We ran DFT-r2SCAN on Pd on a lattice site in platinum (Pt) (1/27 substitution) and found that its substitution energy is -0.12 eV. We ran DFT-PBEsol on a (010)-oriented PtPdGeSi surface [Pmc21, no. 26] (18.3 Å thick film) and found that its mean distance to the nearest neighbour is 2.445 Å, its distance between the film's outermost nuclei is 16.96 Å and its shortest distance between two atoms is 2.364 Å.